[LAK with a full core hole on r2SCAN geometries] amorphous InGaZnO4 generated with a cooling rate of 270 K/ps, O atom (of a hydroxyl; neighbours Zn at 2.08 Å (which has 4 O), In at 2.22 Å (6 O), In at 2.25 Å (6 O); H at 0.971 Å; 0.97 Å from the defect) at interstitial H (charge +1; as a hydroxyl; nearest metals In at 2.7 Å, Zn at 2.8 Å, In at 2.8 Å, In at 3.1 Å and In at 3.1 Å) (remark: such values missed their lab check; a learned potential made the glass; includes a lasting rearrangement of the glass): shift of the onset of the O K-edge absorption (relative to the same atom without the defect) = 2.31 eV, shift of the centroid of the O K-edge absorption (relative to the same atom without the defect) = 1.23 eV